crystal, symmetry, system, theory, remark, result, expt.
MnCoZn4, Immm, on the lattice of MnRuZn4, hybrid DFT (HSE06), -, theoretical band-gap energy 0.00 eV, -
C4O2Se4, P21/c, "+1.5% biaxial strain in the (010) plane, other dimensions held", r2SCAN+D3(BJ), -, electron effective mass m* 2.39 m_0, -
NaCa3Ta4N8, R-3m, -, DFT (r2SCAN), -, cell volume per atom 12.0 Å³ per atom, -
Ti8MoWNi6, I4/mmm, -, DFT (r2SCAN), -, cell volume per atom 14.0 Å³ per atom, -
TiFe2In, P4/mmm, -, DFT (PBEsol), without LO-TO splitting, maximum zone-center phonon frequency (no LO-TO splitting) 289 cm-1, -
K2SrCd2Te4, C2/m, -, hybrid DFT (HSE06), -, theoretical band-gap energy 2.10 eV, -
ordered Ga0.4Al0.6As, Cm, -, DFT (r2SCAN), -, ΔEf -0.56 eV/atom, -
Hf2TaSe4Te2, C2/m, -, MS0, -, theoretical band-gap energy 0.00 eV, -
delta-Ni2Al3, P-3m1, -, DFT (PBEsol), -, elastic constant C33 302.7 GPa; elastic constant C44 93.83 GPa; Hill-averaged Poisson ratio 0.233; longitudinal wave speed cL in a polycrystal 7.390 km s⁻¹; shear sound speed (polycrystalline) 4.360 km s⁻¹; Debye temperature (elastic) 604.2 K, -
LiMgLa2Ru2Si4, C222, +3% biaxial strain in the (001) plane, PBEsol+DMFT, -, largest paramagnetic-state d-shell local moment at long times 0.188 μ_B; max. d-shell μ_inst 1.487 μ_B; quasiparticle mass enhancement 1.111, -
Sr2CoTaO6, Fm-3m, -, DFT (r2SCAN), -, cell volume per atom 11.8 Å³ per atom, -
Co2PdSi2, P3m1, on the lattice of Co2NiSi2, BEEF-vdW, -, theoretical band-gap energy 0.00 eV, -
Bi2GaSbTe6, Pm, Pm order with 30% unlike pairs, r2SCAN+rVV10, -, density of states within about 0.4 eV of the Fermi energy 0.171 states/eV per atom, -
antimony triiodide (SbI3), P-31m, -, rVV10, -, theoretical Eg^dir 1.594 eV, SbI3 (R-3): band gap = 2.3 eV
AlGa3Te3Se, Cm, -1% biaxial strain in the (001) plane, HSE06+D3, -, theoretical band-gap energy 1.52 eV, -
Fe5PdNi6, Cmmm, -, DFT (PBEsol), -, magnetic moment 1.45 μ_B/atom, -